DFT results

1. surface obtained by adding 0.8 HCl units per nm² to clean Si(100) with p(2×2) dimer buckling, recoil ejection of Cl from the surface, momentum imparted along the outward normal to the topmost atom, Cl, held to the surface by 1 Cl-Si bond, 1.18 nm² surface cell at 0 K: DFT (r2SCAN) (remark: this method missed its lab check on differences between elements' cohesive energies) frozen-atom removal energy (to take neutral Cl far away with every atom frozen) 4.11 eV